| Formula | Symmetry | experiment | Theory | Formation energy from the elements [eV atom⁻¹] |
|---|---|---|---|---|
| Cu2NiO4 | C2/m, no. 12 | - | r2SCAN | -0.75 |
| SrMg2Rh2 | I4/mmm, no. 139 | - | r2SCAN | -0.31 |
| Zr2Mn3Ge | P6_3/mmc, no. 194 | - | r2SCAN | -0.38 |
| Sc2W7 | I4/mmm, no. 139 | - | r2SCAN+rVV10 | 0.08 |
| HgC12F23 | P-1, no. 2 | - | rev-vdW-DF2 | -1.12 |
| Li4WO5 | C2/c, no. 15 | - | r2SCAN | -2.40 |
| Zr2ZnN | P6_3/mmc, no. 194 | - | r2SCAN | -1.06 |
| YPtAs | P-6m2, no. 187 | - | r2SCAN | -1.37 |
| TlAg13In7Ga7O28 | P3, no. 143 | - | HSEsol | -1.18 |
| VO2 | I4/m, no. 87 | V2O4 (α, P21/c): formation enthalpy = -341.1 kcal/mol (298 K) | r2SCAN+U | -2.40 |
| Ta3O2 | Aem2, no. 39 | - | r2SCAN+rVV10 | -1.69 |
| Ni4VW3O16 | P1, no. 1 | - | r2SCAN | -1.94 |
| Fe2Pt7 | P-31m, no. 162 | - | r2SCAN | -0.22 |
| WTe2 | Pnma, no. 62 | WTe2 (Pmn21): formation enthalpy = -38 kJ/mol (single crystal, 298.15 K, fluorine combustion calorimetry) | r2SCAN+rVV10 | -0.12 |
| Cs4Ta2Ni3Zn2As7 | P1 | - | r2SCAN+rVV10 | -0.49 |
| TaCo5 | Pmmn, no. 59 | - | r2SCAN | 0.03 |
| Pb8Tb18ZnI18 | P-3m1 | - | r2SCAN+rVV10 | -1.22 |
| K2HgCd2Te4 | Ibam | - | r2SCAN | -0.73 |
| Ti3SnO8 | Cmmm, no. 65 | - | r2SCAN+U | -2.94 |
| CsCuTe | P213 | - | r2SCAN+rVV10 | -0.66 |
| CaFe2O4-type SrIn2O4 | - | - | r2SCAN | -2.24 |
| TiWO2(PO4)2 | P2_1, no. 4 | - | r2SCAN+U | -2.57 |
| Ba2HfZrO6 | Fm-3m, no. 225 | - | r2SCAN | -3.62 |
| PbMg2SnO6 | R3, no. 146 | - | HSE06 | -1.84 |